A Ga atom (bonded to 5 O; to 4 O without the defect; 2.52 Å from the defect) at interstitial H (charge -1; as a hydroxyl; nearest metals Ga at 2.5 Å, Ga at 2.7 Å, In at 2.7 Å, Ga at 3.3 Å and Zn at 3.3 Å) in a-InGaZnO4 at a low density of 5.24 g/cm³ was studied in DFT-r2SCAN (remark: such values missed their lab check; a learned potential made the glass; metals trap two of the electrons, and in HSE06 such forms are almost never as stable as charge +1; includes a lasting rearrangement of the glass), where its NQCC C_Q for Ga-71 equals -3.5 MHz and its quadrupolar asymmetry parameter ηQ equals 0.52.